| Crystal | Case | Theory | Remark | Cu 2p3/2 binding energy (referenced to the Fermi level, calibrated to one measured line) [eV] | XPS chemical shift of Cu 2p3/2 from the substrate component [eV] | Initial-state term of ΔE<sub>B</sub>(Cu 2p3/2) relative to the substrate line [eV] | Core-hole screening contribution to the Cu 2p3/2 BE shift relative to the substrate signal [eV] |
|---|---|---|---|---|---|---|---|
| pristine copper (111) substrate | surface Cu atom (bonded to 9 Cu, and to Cl of the adsorbate; level with the adsorbate-free surface's top heavy atom; one of 6 alike) beside reacted Cl2 (split into 2 × Cl (on Cu)), adsorbed at a surface density of 1.14 × 10¹⁴ per cm² | r²SCAN ΔSCF on r²SCAN+rVV10 geometries | other products may be lower | 932.58 | -0.22 | -0.33 | 0.11 |